Simulation summary

Q: What does r²SCAN+rVV10 give for a zirconium adatom on silver (111) (remark: this method missed its lab check on barriers)?
A: The hopping diffusion barrier in the easiest direction is 0.011 eV.

Task: estimate the r2SCAN meta-GGA result for cleavage fracture on a (100) plane decorated with Zr_Cu substitutional defects in cubic copper in Fm-3m (3.92 Zr per nm² or 1 per 4 primitive cells of the plane, neutral cell, cut between atomic planes 1.79 Å apart).
Answer: rigid separation energy (at a rigid opening of 2.2 Å) 3.156 J/m² and rigid separation energy (rigidly separated, far apart) 3.514 J/m²

Q: What does HSE06-D3(BJ)//r²SCAN+rVV10 give for the etch step (*Si)2SnF2 → the surface without it + SnF2(g) (SnF2 leaving; once the site has reacted with 1 F2; Sn in place of the reacting Si atom) on fluorine-passivated Si(100)-2×1 surface with one fluorine atom on each dimer atom (1.18 nm² cell) (remark: its k-points omit Γ, so the gap may be too wide; the saddle covers only a later part of the step; the saddle may be that of another motion)?
A: The calculated gap of the thin slab with its surface states (at the transition state) is 1.45 eV.

Q: What does HISS + one-dimensional multiphonon theory with HSE06 coupling give for C on O's site in hexagonal La2O3 in P-3m1 (net spin 2 μB at charge +2 and 1 μB at charge +1) (remark: one charge is never the lowest (negative U); other routes probably dominate; such values missed their lab check badly, and real capture can be far faster)?
A: The direct multiphonon capture cross-section at 300 K (electron capture at charge +2) is 1.7e-17 cm².

Task: estimate the r²SCAN+rVV10 result for the band of the Ga-O stretch of OH bonded to Ga (one mode per cell) at the reacting site after the step O-AlCl2* + H2O → O-AlCl(OH)* + HCl (earlier: AlCl3 monomer binds at O-H and loses Cl as HCl) on amorphous InGaZnO4 with 6.9 OH/nm² (1.2 nm² cell) (remark: one small patch, and a learned potential made the glass; the product may have lower forms).
Answer: mean length of the stretching bonds 1.830 Å

Task: estimate the r²SCAN+rVV10 result for the etch step (*Ge)2(*GeH)Si(OH) + H2O(g) → (*Ge)(*GeH)Si(OH)2 + *GeH (H2O breaking the Si-Ge back bond) on Si0.5Ge0.5(100) surface with OH on the Si atom and H on the Ge atom of every dimer, on alternating sides of the dimer row (at the Si that starts bonded to O at 1.66, Ge at 2.38, Ge at 2.39 and Ge at 2.46 Å, whose 2.39 Å bond breaks, 1.22 nm² cell) (remark: one random arrangement of the alloy).
Answer: Si-O distance at the transition state (a bond that the reaction forms) 1.84 Å, Ge-H distance at the transition state (a bond that the reaction forms) 2.15 Å, O-H distance at the transition state (a bond that the reaction breaks) 1.02 Å and Si-Ge distance at the transition state (a bond that the reaction breaks) 3.14 Å

Task: estimate the HSE06-D3(BJ)//r²SCAN+rVV10 result for the etch step CF4(g) → CF3 (on 1 O) + F (on 1 Sn) (CF4 breaking its C-F bond) on pristine (110) facet of rutile-phase SnO2 (1.29 nm² cell) (remark: sensitive to the slab's thickness).
Answer: calculated gap of the thin slab with its surface states (before the step) 2.37 eV, highest occupied level of the slab (before the step, relative to vacuum) -8.66 eV, lowest unoccupied level of the slab (before the step, relative to vacuum) -6.29 eV, calculated gap of the thin slab with its surface states (at the transition state) 2.38 eV and calculated gap of the thin slab with its surface states (with the products adsorbed) 2.39 eV

Task: estimate the TASK on r²SCAN geometries result for the 4H polytype of SiC (P6₃mc) with thallium substituted for 2.78% of its carbon atoms (1.3×10²¹ dopants per cm³) (periodic array of neutral dopants, site beside 4 Si (hexagonal), at the undoped r2SCAN lattice, site symmetry 3m, no spin-orbit coupling) (remark: not checked against measurements; another form is close in energy, and other methods may prefer it).
Answer: shift on doping of the lowest level into which the valence band edge splits (majority spin) -0.187 eV, spectral weight of the lowest level into which the valence band edge splits (majority spin) 81 %, shift on doping of the second-lowest level into which the valence band edge splits (majority spin) 2.176 eV and spectral weight of the second-lowest level into which the valence band edge splits (majority spin) 10 %

Task: estimate the RPBE//r²SCAN+rVV10 result for the reaction H(surface) + HCl(g) → Cl(surface) + H2(g) on H-covered 4H-SiC(0001) face (H:Si = 1:1 in the top layer) after 12.2 H per nm² are replaced by Cl (0.98 nm² cell) (remark: r2SCAN+rVV10 missed its lab check on metals; a rebuilt layer, which a real surface needn't reach; on the hexagonally stacked one of this polytype's two terraces).
Answer: mean reaction energy (from zero up to this coverage) 0.00 eV and mean reaction energy (from 9.2 per nm² up to this coverage) 0.68 eV

Task: estimate the HSE06 hybrid DFT result for the Ca-O pair (Ca_Al–O_N) in aluminium nitride (charge +1, spin 1/2, about C1 symmetry, nucleus: Ca with 4 N at 2.16 to 2.86 Å and 1 O at 2.20 Å, part of the defect, 2.22 Å from the atom with the most spin) (remark: the isotropic part lacks core polarization).
Answer: principal ⁴³Ca hyperfine value (smallest in size) -17.2 MHz, principal ⁴³Ca hyperfine value (middle in size) -17.3 MHz and principal ⁴³Ca hyperfine value (largest in size) -39.0 MHz

Q: What does optB88-vdW//rev-vdW-DF2 give for the reaction Ru(dmpd)2* + H* → Ru(dmpd)* + Hdmpd* on Ru(0001) precovered with 5.0 H per nm² (1.59 nm² cell, Hdmpd: 2,4-dimethyl-1,3-pentadiene, dmpd: 2,4-dimethylpentadienyl) (remark: the same calculation in rev-vdW-DF2 missed its lab check on clean surfaces' barriers; the search may have missed a lower arrangement of the layer; the clean surface's value is doubtful; the clean surface was searched harder than the layer; only an estimate, as no saddle converged; the clean surface's cell may differ in width)?
A: The energy of the transition state less that on the clean surface, both relative to the gas is 0.23 eV.

Q: What does RPBE give for an O vacancy near the interface of monoclinic HfO2(001) on amorphous SiO2 (0.8 Å into the monoclinic HfO2 from interface 2, total charge 0, reaction: among the atoms of the O vacancy + H2, a step that forms Hf-H) (remark: one path at one site in one model; a more direct path may be much lower; the start was held apart, and is no minimum; a doubtful saddle; no saddle lies above both ends; not checked against measurements)?
A: The forward barrier is 0.00 eV.

Task: estimate the r²SCAN on HSE06 geometries result for the Zr-Na pair (Zr_Si–Na_i) in quartz (silicon(IV) oxide) in P3_221 (charge 0, spin 1/2, about C1 symmetry, nucleus: O with 1 Si at 1.59 Å, 1 Zr at 2.06 Å and 1 Na at 2.25 Å, 2.06 Å from the atom with the most spin) (remark: this charge is never the stable one; in a test radical the isotropic part was over 25% off the all-electron value).
Answer: isotropic ¹⁷O hyperfine coupling a -9.17 MHz and axial ¹⁷O hyperfine coupling b (A∥ = a + 2b) -3.72 MHz

Task: estimate the DFT-LDA result for polar orthorhombic (Pca21) HfO2 with Al on 3.12% of the cation sites and V on 3.12% of the cation sites (stress-free, one quasi-random Hf30AlVO64 cell, uniform polarization reversal through the tetragonal structure) (remark: the same calculation in r2SCAN+rVV10 missed its lab check; the tetragonal structure is distorted; real films switch at far lower fields).
Answer: intrinsic coercive field from the path's steepest slope (forward) 13.8 MV/cm and intrinsic coercive field from the path's steepest slope (backward) 14.2 MV/cm

Q: What does r2SCAN meta-GGA give for tetragonal (P42/nmc) HfO2 with Be on 3.12% of the cation sites and compensating vacancies on 1.56% of the O sites (clamped to the polar phase's (111) plane at 0% biaxial strain, in its own lowest orientation, one quasi-random Hf31BeO63 cell) (remark: not checked against measurements; the tetragonal cell is distorted, and is tetragonal only on average)?
A: The shortest edge of the pseudocubic cell is 5.059 Å, the middle edge of the pseudocubic cell is 5.084 Å and the longest edge of the pseudocubic cell is 5.184 Å.

Task: estimate the LAK with a full core hole on r²SCAN geometries result for an O atom (neighbours In at 2.04 Å (which has 5 O), In at 2.06 Å (6 O), In at 2.10 Å (5 O); 2.69 Å from the defect) at an O vacancy (charge 0; the missing O was bonded to 3 In and 1 Ga; nearest metals In at 1.7 Å, Ga at 1.8 Å, In at 2.2 Å, In at 2.6 Å and Ga at 3.0 Å) in amorphous In-Ga oxide (In:Ga = 1:1) (1 eV broadening, energy scale calibrated to ZnO's measured peak) (remark: such values missed their lab check; a learned potential made the glass).
Answer: onset of the O K-edge absorption (where the cross-section reaches 0.25 Mb) 531.41 eV, centroid of the O K-edge absorption (over 528 to 548 eV) 538.76 eV, peak energy of the O K-edge absorption (1st of 3 peaks) 532.8 eV, peak energy of the O K-edge absorption (2nd of 3 peaks) 539.2 eV and peak energy of the O K-edge absorption (3rd of 3 peaks) 546.1 eV